MACE-MPA-0 (machine-learned potential) run on MoTiH (space group Cm) finished: bulk modulus = 186 GPa
MEAM (force field) run on FeNi3 (space group I4/mmm) finished: energy relative to the R-3m phase = -60.75 meV/atom